## Sr<sub>2</sub>TaVO<sub>6</sub> (space group P2<sub>1</sub>/c)
r²SCAN+U shifted to the HSE06 gap results
refractive index at 589 nm (at 42° from b): 2.17
refractive index at 589 nm (at 43° from a): 2.23
refractive index at 589 nm (nearly perpendicular to the ab plane): 2.26

## Cd<sub>2</sub>ZrF<sub>8</sub>·6H<sub>2</sub>O (space group C2/c)
r²SCAN+rVV10 results
energy above hull: 0.0 meV/atom
cohesive energy: 4.01 eV/atom
density: 3.52 g/cm³
experimental value: density = 3.3 g/cm³

## Sr<sub>2</sub>FeZrO<sub>6</sub> (space group P4/mmm)
r²SCAN+U results
interband ε2 (0.5 eV): 2.1
interband ε2 (0.75 eV): 2.6
interband ε2 (1 eV): 2.1
interband ε2 (1.25 eV): 0.84
interband ε2 (1.5 eV): 1.0
interband ε2 (2 eV): 1.6

## TlSrO<sub>2</sub>Cl (space group P2<sub>1</sub>/m)
r²SCAN results
mean Bader charge (Tl): 1.48 e
mean Bader charge (Sr): 1.65 e
mean Bader charge (Cl): -0.78 e
mean Bader charge (O): -1.17 e

## SrNi(CN)<sub>4</sub>·5H<sub>2</sub>O (space group C2/m)
r²SCAN+rVV10 results
effective density of valence states at 300 K: 5.2e+20 per cm³
distance to the next valence band: 0.70 eV

## LaYRu<sub>2</sub>Si<sub>2</sub> (space group P4mm), Ru-99 Mossbauer data
r²SCAN results
isomer shift against Ru metal (Ru): -0.26 mm/s
quadrupole coupling (Ru): 0.40 mm/s
field gradient Vzz (Ru): 5.13 ×10²¹ V/m²
field gradient's asymmetry (Ru): 0.47

## Y<sub>2</sub>Se (space group Cmcm)
r²SCAN+rVV10 results
reflectance (450 nm): 32 %
reflectance (550 nm): 38 %
reflectance (633 nm): 39 %
reflectance (650 nm): 40 %

## Cu<sub>2</sub>BS<sub>3</sub> (space group Cmc2<sub>1</sub>)
r²SCAN results
elastic constant (C44): 30.2 GPa
elastic constant (C55): 36.0 GPa
elastic constant (C66): 29.8 GPa

## BaV<sub>2</sub>SiO<sub>8</sub> (space group P-3)
r²SCAN results
distance to the next valence band: 0.04 eV

## Th8HfS17 (space group C2/m)
r²SCAN results
site moments (Hf): 0.17 μB

## SrPtPuO<sub>6</sub> (space group P-31c)
r²SCAN results
effective density of valence states at 300 K: 2.8e+20 per cm³
distance to the next valence band of its spin: 0.00 eV
distance to the valence top of the other spin: 0.27 eV

## Ag3RuO4 (space group P4122)
r²SCAN results
mean Bader charge (Ag): 0.64 e
mean Bader charge (Ru): 2.07 e
mean Bader charge (O): -1.00 e